First-principles data

With PET-OMAD-S (machine-learned potential), we obtain for beta-trisilicon tetranitride (initialized in the P63 phase) an energy relative to the P63/m structure of 0.00 meV/atom.